First-principles data

- tetragonal BiNi₂Sc₅ [No. 140], neutral Ni monovacancy (V_Ni), 32-atom supercell: hybrid DFT (HSE06) DOS near EF (about ±0.4 eV) 0.697 states/eV per atom